Computed values

gaseous PbCl3, name: lead trichloride / binary-encounter-Bethe (BEB) theory on Hartree-Fock orbitals with an ωB97M-V threshold (remark: not checked against measurements; too low, as an outer core shell is left out) / rate coefficient for ionization by electron impact (Maxwell–Boltzmann distribution, k_BT_e = 2 eV): 2.2e-16 m³/s / rate coefficient for ionization by electron impact (Maxwell–Boltzmann distribution, k_BT_e = 3 eV): 2.2e-15 m³/s / rate coefficient for ionization by electron impact (Maxwell–Boltzmann distribution, k_BT_e = 5 eV): 1.6e-14 m³/s / rate coefficient for ionization by electron impact (Maxwell–Boltzmann distribution, k_BT_e = 10 eV): 9e-14 m³/s
gaseous La(iPrCp)2, name: bis(isopropylcyclopentadienyl)lanthanum / binary-encounter-Bethe (BEB) theory on Hartree-Fock orbitals with an ωB97M-V threshold (remark: not checked against measurements; Hartree-Fock's electronic state may differ from DFT's) / rate coefficient for ionization by electron impact (Maxwell–Boltzmann distribution, k_BT_e = 2 eV): 8.9e-15 m³/s / rate coefficient for ionization by electron impact (Maxwell–Boltzmann distribution, k_BT_e = 3 eV): 2.9e-14 m³/s / rate coefficient for ionization by electron impact (Maxwell–Boltzmann distribution, k_BT_e = 5 eV): 9.8e-14 m³/s / rate coefficient for ionization by electron impact (Maxwell–Boltzmann distribution, k_BT_e = 10 eV): 3.6e-13 m³/s